formula, space group, method, E_f [eV/atom]
SnC, R3̄, r2SCAN+rVV10, 0.07
LaNbSn₂, Cmcm, r2SCAN, -0.53
GeSi2O2, P42/mcm, r2SCAN, -1.51
Mg₂CoSe₃, P4/nmm, r2SCAN+rVV10, -1.01
BiMoS₃, P2₁/c, r2SCAN+rVV10, -0.62
Ti8Mn13Al3, C2/m, r2SCAN, -0.18
RuIrO₃, P1, r2SCAN, -0.93
CsRbSrSi₄, P2₁3, r2SCAN, -0.23
MgCdZnO₃, P2₁, r2SCAN, -1.90
InSiPS₂, P6₃mc, r2SCAN+rVV10, -0.53
VPdCuP₂, Pmn2₁, r2SCAN+rVV10, -0.54
Zr₃Mo₂Co₂Si₂, P4/nmm, r2SCAN, -0.48